3C-SiC in F4̄3m, substitutional Er impurity at the C site, 1×10²⁰ cm⁻³ defects in the +3 charge state, Er displaced on relaxation into an interstitial–vacancy-like pair, without phonon–carrier scattering by r2SCAN + T-matrix and Boltzmann transport (remark: this method missed its lab check on dopants that give free carriers; the defect's scattering is probably a little low; may not be converged in the phonon mesh) → relative decrease in lattice thermal conductivity κL at room temperature 76 %, extra thermal resistivity at room temperature 6.4 m K/kW